Computed values

clean Ru(0001), reaction [C2H5O]* + HfI4 → I* + [C2H5O]HfI3 at a full inhibitor layer of ethanol (bound by EtOH → C2H5O* + ½ H2; 5.7 per nm²), 1.57 nm² cell | r2SCAN+rVV10 (remark: not checked against measurements) | reaction energy (from the separated reactants to the adsorbed products) -1.63 eV